First-principles data

DFT (PBEsol) run on ordered Mg0.2Cd0.8S (I-4, #82) finished: second-order elastic constant C13 = 53.98 GPa, second-order elastic constant C33 = 73.41 GPa, second-order elastic constant C44 = 26.24 GPa, Poisson's ratio (Hill) = 0.367, longitudinal sound speed in the polycrystalline material = 4.395 km s⁻¹, vt (polycrystal) = 2.014 km s⁻¹
DFT (PBEsol) run on SnZn4Se5 (I-4) finished: second-order elastic constant C13 = 49.00 GPa, second-order elastic constant C33 = 75.16 GPa, second-order elastic constant C44 = 4.05 GPa, Poisson's ratio (Hill) = 0.441, longitudinal sound speed in the polycrystalline material = 3.530 km s⁻¹, vt (polycrystal) = 1.149 km s⁻¹
DFT (PBEsol) run on BaInPdCd (R3m) finished: second-order elastic constant C13 = 25.34 GPa, second-order elastic constant C33 = 49.34 GPa, second-order elastic constant C44 = 17.56 GPa, Poisson's ratio (Hill) = 0.314, longitudinal sound speed in the polycrystalline material = 3.161 km s⁻¹, vt (polycrystal) = 1.646 km s⁻¹
HSE06 hybrid DFT run on AgInTaZn (P4mm, #99) finished: second-order elastic constant C13 = 91.94 GPa, second-order elastic constant C33 = 143.8 GPa, second-order elastic constant C44 = 63.55 GPa, Poisson's ratio (Hill) = 0.313, longitudinal sound speed in the polycrystalline material = 4.099 km s⁻¹, vt (polycrystal) = 2.139 km s⁻¹
DFT (PBEsol) run on CaLa2SnO6 (R3) finished: second-order elastic constant C13 = 66.90 GPa, second-order elastic constant C33 = 105.2 GPa, second-order elastic constant C44 = 55.97 GPa, Poisson's ratio (Hill) = 0.287, longitudinal sound speed in the polycrystalline material = 5.365 km s⁻¹, vt (polycrystal) = 2.934 km s⁻¹
DFT (PBEsol) run on Ge2Pt3SnTi3 (I-4m2, #119) finished: second-order elastic constant C13 = 132.0 GPa, second-order elastic constant C33 = 220.3 GPa, second-order elastic constant C44 = 79.17 GPa, Poisson's ratio (Hill) = 0.327, longitudinal sound speed in the polycrystalline material = 4.911 km s⁻¹, vt (polycrystal) = 2.489 km s⁻¹
DFT (PBEsol) run on ordered Na0.5Li0.5SnCl3 (R3, #146) finished: second-order elastic constant C13 = 10.67 GPa, second-order elastic constant C33 = 19.90 GPa, second-order elastic constant C44 = 6.59 GPa, Poisson's ratio (Hill) = 0.361, longitudinal sound speed in the polycrystalline material = 2.711 km s⁻¹, vt (polycrystal) = 1.265 km s⁻¹
DFT-LDA run on ordered Mg0.5Cd0.5O (I-42d, #122) finished: second-order elastic constant C13 = 113.3 GPa, second-order elastic constant C33 = 135.2 GPa, second-order elastic constant C44 = 50.96 GPa, Poisson's ratio (Hill) = 0.386, longitudinal sound speed in the polycrystalline material = 5.574 km s⁻¹, vt (polycrystal) = 2.400 km s⁻¹